Simulation summary

* amorphous SiO2 surface carrying 4.1 × 10¹⁴ OH/cm², band of the rock of CH3 bonded to N (mixed with the rock of CH3 bonded to C; the lower in wavenumber of 2 such; 4 modes per cell) at the reacting site after the step O-H* + O-Hf(NEtMe)3* → (O)2Hf(NEtMe)2* + HNEtMe (earlier: Hf(NEtMe)4 binds at O-H and loses NEtMe as HNEtMe), supercell cross-section 1.5 nm²: PBEsol (remark: such values missed their lab check in r2SCAN+rVV10; one small patch, and a learned potential made the glass; the product may have lower forms) harmonic vibrational frequency (intensity-weighted average) 1069 cm^-1